{"formula": "pristine p(2×2)-reconstructed Si(100) with buckled dimers", "case": "Cl atom (bonded to Si; Cl-Si 2.08 Å; one of 4 alike) of intact adsorbed Si2Cl6, coverage 0.85 × 10¹⁴ cm⁻²", "xc": "r²SCAN+rVV10", "remark": "at best metastable, as a reacted form is lower", "height above the topmost non-hydrogen atom of the adsorbate-free surface [Å]": 2.5}
{"formula": "amorphous SiO2 surface at a coverage of 4.1 OH per nm²", "case": "N atom (in a molecule with no bond to the surface; bonded to 2 C and Zr; accepting an H bond from O; one of 4 alike) of intact adsorbed Zr(NEtMe)4, coverage 0.69 × 10¹⁴ cm⁻²", "xc": "r²SCAN+rVV10", "remark": "one small patch, and a learned potential made the glass; the surface is metastable, as it has a lower form; at best metastable, as a reacted form is lower", "r(N-C) [Å]": 1.46, "r(N-Zr) [Å]": 2.11, "H···acceptor distance of the hydrogen bond accepted from O [Å]": 1.71, "height above the topmost non-hydrogen atom of the adsorbate-free surface [Å]": 2.0}
{"formula": "2nd TS for Mo-O cleavage with H2PO4⁻(aq) as the etching species and the MoO2(OH)-OMoO2OH cluster standing in for MoO3", "case": "3 further explicit waters, etchant at 1 mol/L, a path on which the metal first binds the new group; at this point: Mo-O breaks", "xc": "B3LYP-D4/C-PCM", "remark": "the vibrations don't confirm a saddle", "Mo–O(leaving group) distance [Å]": 3.580}
{"formula": "clean (110) surface of tungsten", "case": "H2 adsorbed on a full inhibitor layer of bis(dimethylamino)dimethylsilane (bound by SiMe2(NMe2)2 → SiC4H12N* + C2H6N*; 1.3 per nm²), lateral cell area: 1.48 nm²", "xc": "r²SCAN+rVV10", "shortest H–H distance between the molecule and the surface [Å]": 2.65, "adsorbate net charge from Bader analysis [e]": 0.00}
{"formula": "polar orthorhombic (Pca21) Hf0.5Zr0.5O2 with Ba on 6.25% of the cation sites and compensating vacancies on 3.12% of the O sites", "case": "(001) layer strained biaxially by +2%, random alloy modelled by a single Hf15Zr15Ba2O62 SQS, no domain walls, long axis as 1 and polarization direction as 3, fluorite taken as the nonpolar reference", "xc": "DFT (LDA)", "remark": "not checked against measurements", "elastic modulus C11 [GPa]": 286, "elastic modulus C22 [GPa]": 312, "elastic modulus C33 [GPa]": 306, "elastic modulus C23 [GPa]": 94, "elastic modulus C13 [GPa]": 87, "elastic modulus C12 [GPa]": 88}
{"formula": "LiIrAl2", "sg": "Fm-3m", "case": "r2SCAN structure", "xc": "HSE06 + Boltzmann transport with a constant mean free path", "remark": "the same calculation in r2SCAN missed its lab check", "295 K ordinary Hall coeff. (low field, − for electrons, + for holes) [×10⁻¹⁰ m³/C]": 0.482}
{"formula": "[TeO2F4]²⁻ anion in water", "case": "octahedral coordination, spin singlet", "xc": "ωB97M-V/SMD//B3LYP-D4 with no outer waters", "highest occupied molecular orbital (HOMO) energy [eV]": -10.380, "LUMO energy (may be a diffuse state) [eV]": -0.088, "continuum-model energy of solvation [kJ mol⁻¹]": -861.1, "μ (center-of-mass origin) [D]": 0.00}
{"formula": "bixbyite In2O3", "case": "fluorine interstitial next to the hydrogen interstitial (F(i)–H(i)), charge 0, C1 symmetry, local vibrational mode: the 3rd highest of 6, a bend or wag of H across its bond to O", "xc": "RPBE at r²SCAN's lattice", "harmonic wavenumber [cm-1]": 911}
{"formula": "LiNi2Si", "sg": "#225", "case": "no grain boundaries, completely diffuse surface scattering, orientation average", "xc": "r²SCAN + a Boltzmann size-effect model", "remark": "not checked against measurements; its bulk resistivity comes from a calculation that missed its lab check", "ρ(295 K) of a square wire, w = h = 5 nm [μΩ cm]": 19.9, "ρ(295 K) of a square wire, w = h = 10 nm [μΩ cm]": 13.3, "ρ(295 K) of a square wire, w = h = 20 nm [μΩ cm]": 9.84, "ρ(295 K) of a square wire, w = h = 50 nm [μΩ cm]": 7.67}
{"formula": "amorphous In-Ga-O with In:Ga = 1:2", "case": "Ga atom (neighbours O at 1.85, 1.86, 1.87 and 1.87 Å; nearest metal Ga at 3.03 Å; 3.97 Å from the defect) at an O vacancy (charge +1; the missing O was bonded to 4 Ga; nearest metals Ga at 1.9 Å, Ga at 2.3 Å, Ga at 2.3 Å, Ga at 2.4 Å and Ga at 3.2 Å)", "xc": "LAK on r²SCAN geometries", "remark": "not checked against measurements; a learned potential made the glass; the isotropic part lacks core polarization; this form is never the stable one in HSE06", "isotropic component of the ⁶⁹Ga hyperfine coupling tensor [MHz]": 37.8, "gallium-69 principal hyperfine value of least magnitude [MHz]": 35.1, "intermediate-magnitude ⁶⁹Ga A-tensor principal component [MHz]": 35.6, "principal ⁶⁹Ga hyperfine coupling constant of largest magnitude [MHz]": 42.6}
{"formula": "gas-phase ligand-exchange reaction Nb(CH3)3Cl2 + SiH2Cl2 → Nb(CH3)2Cl3 + SiH2ClCH3", "xc": "PW6B95-D3(BJ)//ωB97X-D3(BJ)", "remark": "not checked against measurements", "ΔH_rxn at 298 K [kJ mol⁻¹]": -66.1}
{"formula": "YPdSn", "sg": "#62", "case": "r2SCAN-optimized geometry with lattice parameters b < a < c", "xc": "PBEsol + Boltzmann transport with a constant mean free path", "remark": "not checked against measurements", "Δρ⊥/ρ0 (orbital, averaged over three axes, Bλ = 100 T·nm) [%]": 2.4, "Δρ⊥/ρ0 (orbital, averaged over three axes, Bλ = 1000 T·nm) [%]": 49, "longitudinal orbital MR (three-axis average, field × mean free path = 100 T nm) [%]": 1.4, "longitudinal orbital MR (three-axis average, field × mean free path = 1000 T nm) [%]": 26}